We ran transition-state theory on rev-vdW-DF2//r2SCAN+rVV10 (no better than guessing on published processes) on the initial uptake of MoCl5 with no inhibitor on bare Mo(110) versus α-cristobalite SiO2(101) with 4.9 Cl per nm² (precursor at 10 Pa) (remark: this method missed its lab check on sticking probabilities; first steps on ideal surfaces, not a film's selectivity; this approach missed its lab check on selectivity; uptake on Mo(110) may be too high) and found that its log10 of the uptake rate on Mo(110) over that on chlorinated cristobalite (250 °C) is 16.0.